Computed values

Compound & Case & Theory & Remark & Adsorption energy of the reactant in the initial state, negative when bound [eV] & Reaction energy with products still adsorbed, relative to the separated reactants [eV] \\
\hline
5-fold site of α-AlF$_3$(01$\bar{1}$2) & ligand transfer F* + SiCl2(CH3)2 → Cl* + SiFCl(CH3)2, which hands Cl to a top Al atom (originally bonded to 5 F), 1.92 nm² supercell & HSE06-D3(BJ)//r2SCAN+rVV10 & not checked against measurements & -0.96 & -1.04 \\